Simulation summary

formula, space group, method, remark, electron effective mass [m_e]
Cd2Al2Se5, "P-3m1, no. 164", PBEsol+D3(BJ), -, 0.13
Ra2ZrTiO6, "Fm-3m, no. 225", PBEsol+U, -, 0.63
Mg2CdZn2Se5, I-4m2, DFT-r2SCAN, -, 0.16
Mg2SnSiN4, "I-4, no. 82", DFT-PBEsol, -, 0.25
Hg3MgSSe3, "Pm, no. 6", HISS, -, 0.09
Ba2Ca2SiGeS8, "Pm, no. 6", DFT-r2SCAN, -, 0.80
Rb5AgO2Te, "P4/mmm, no. 123", DFT-HSE06, -, 0.53
MgTiN2, "Pmmn, no. 59", PBEsol+SOC, doubtful, 0.32
TiSi2C3, "P3m1, no. 156", WC, doubtful, 0.98
Sc2InY2N5, "I4mm, no. 107", DFT-r2SCAN, -, 0.28
In2PbGeI4Br2, Cm, DFT-PBEsol, -, 0.51
Mg2Cd2ZnSe5, "Imm2, no. 44", r²SCAN+rVV10, -, 0.16